Compound; Space group; Case; Functional; Theoretical band-gap energy [eV]
Ga2PSb; Cm; -; r²SCAN+SOC; 0.62
Mg2Cd4TeSSe4; C2/m; -; HSE06; 0.34
CoScZnZr; P4mm; -; PBEsol+DMFT; 0.00
HfSn2S4Se2; Cm; -2.4% biaxial strain in the (001) plane; LDA; 0.18
BaCu4Pt; P-6m2; -; HSE06; 0.00
AsGa4N2P; I-42m; -; r2SCAN; 0.00
InNbV2; P4/mmm; -; LDA; 0.00
KLaO2; P63/mmc; -; MVS; 4.47